Computed values

Calculations on CsRbK2OI2 in #107 with SCAN+rVV10 yield a theoretical smallest valence-to-conduction band gap at the same k-point of 1.705 eV. Calculations on Rb2NaCaF6 in #225 (at a pressure of 3 GPa) with SCAN+rVV10 (remark: doubtful: a missing or small moment may come from starting with too little spin, or none) yield a density of electronic states g(E) within roughly 0.2 eV on either side of the Fermi level of 1.895 states/eV per atom. With PBEsol+D3(BJ), we obtain for ordered Al0.5Ga1.5S3 in #1 an atomic volume of 20 A^3/atom. With PBEsol+DMFT, we obtain for LiCo2GaSe4 in #121 a maximum PM-phase persistent d-shell moment of 2.858 μB and a largest instantaneous d-shell magnetic moment of 2.889 μB.